r²SCAN predicts that Y6PdAu5 (Cmmm) has a volume of 22.8 Å³/atom.
r²SCAN+rVV10 gives Na2SrPuSe4 (P2/m) a volume of 27.0 Å³/atom.
r²SCAN+rVV10 gives Cs2MnP2Se6 (P21/c) a volume of 29.8 Å³/atom.
r²SCAN gives Nb4SnC2Sb (P-6m2) a volume of 15.9 Å³/atom.
r²SCAN predicts that Zr2BSe (R-3m) has a volume of 17.6 Å³/atom.
r²SCAN predicts that Sr2AgIn (P2_1/m) has a volume of 34.4 Å³/atom.
r²SCAN+rVV10 gives K6InS4 (P63mc) a volume of 30.8 Å³/atom.
r²SCAN gives Sr3Hf2ZrAs6 (C2/m) a volume of 24.8 Å³/atom.